Calculated properties

With ωB97M-V//ωB97X-D3(BJ), we obtain for the gas-phase ion-pair formation e⁻ + YCl2(OiPr) → YCl(OiPr)⁺ + Cl⁻ + e⁻ (remark: not checked against measurements) a thermochemical threshold at 0 K of 7.62 eV.